{"formula": "gas-phase reaction In(OiPr) → In(OH) + propene", "xc": "PBE0-D3(BJ)", "remark": "not checked against measurements", "activation enthalpy at 298 K (one step) [kJ/mol]": 251.0, "activation entropy at 298 K and 1 bar (one step) [J/(mol K)]": 0}